formula & space group & system & functional & remark & electron effective mass m* [mₑ] \\
\hline
ScSbSe3 & R3m & - & DFT-LDA & - & 0.67 \\
Cd2As2O7 & P-1 & - & GGA-PBEsol & - & 0.27 \\
CuAlTe$_2$ & Fdd2 & - & GGA-PBEsol & - & 0.10 \\
ordered InP$_{0.4}$As$_{0.6}$ & I-4m2 & - & r²SCAN+D4 & - & 0.03 \\
Cd4MgS3TeSe & Cm & - & r²SCAN & - & 0.15 \\
ScOCl & Pmmn & freestanding sheet, 2 layers & DFT-LDA & - & 1.16 \\
Al$_5$InP$_2$As$_3$Sb & Pmm2 & - & r²SCAN & doubtful & 0.32 \\
Sr$_2$Sb$_2$O$_2$Te$_3$ & C2/m & - & r²SCAN & - & 0.31 \\
ordered MgSe$_{0.5}$Te$_{0.5}$ & R-3m & - & SCAN & - & 0.26 \\
GaAl$_2$As$_3$ & Cm & - & r²SCAN & doubtful & 0.33 \\
ZrS2Br2 & P-1 & sheet, 2 layers & rVV10 & - & 3.11 \\
Bi$_2$Sb$_4$Se$_3$Te$_6$ & Cm & freestanding sheet, 2 layers & HSE12s & - & 0.10 \\
Ga$_3$PAsSb & Cmc2$_1$ & - & r²SCAN & - & 0.10 \\
CsRb$_2$LaF$_6$ & C2/m & - & r²SCAN & - & 0.56 \\
Li$_2$TeI$_6$ & R-3 & - & r²SCAN+D3(BJ) & - & 1.34 \\
Sn3Ge2Si & I-4m2 & - & HSE & - & 0.02 \\
KGaH$_2$ & Cmcm & - & r²SCAN+D3(BJ)-ATM+SOC & - & 0.14 \\
LaHCl2 & Cmcm & - & rVV10 & - & 2.80 \\
Ca$_6$S$_2$OCl$_6$ & P-31m & - & GAM & - & 0.87 \\
KTlCl$_2$ & Fm-3m & - & PBEsol+SOC & - & 0.56 \\
Ba4AsBr5 & No. 71 & - & r²SCAN & - & 0.50 \\
SiBiTe$_3$ & P-31m & - & BEEF-vdW & - & 0.15 \\
ZnTe & R-3m & freestanding sheet, 2 layers & mTASK & - & 0.12 \\
Mg2Ge2Sb3As & C2 & - & GGA-PBEsol & - & 0.04 \\